Task: estimate the HSE06 ΔSCF on r²SCAN geometries result for an In atom (neighbours O at 2.06, 2.09, 2.11, 2.17 and 2.18 Å; nearest metal Ga at 2.91 Å; 2.55 Å from the defect) at interstitial H (charge +1; as a hydroxyl; nearest metals In at 2.6 Å, In at 2.6 Å, In at 2.8 Å, Ga at 3.3 Å and In at 3.3 Å) in amorphous InGaZnO4 (remark: not checked against measurements; a learned potential made the glass; without the cell's charged background, about 0.2 eV higher per unit of positive charge).
Answer: core-level In 3d binding-energy shift (relative to its element's mean in the defect-free film) 0.11 eV